r2SCAN meta-GGA gives the scandium palladium selenide Sc₇Pd₂Se₂ (space group Imm2) an interband ε2 (0.5 eV) of 43, an interband ε2 (0.75 eV) of 35, an interband ε2 (1 eV) of 29, an interband ε2 (1.25 eV) of 25, an interband ε2 (1.5 eV) of 19 and an interband ε2 (2 eV) of 11.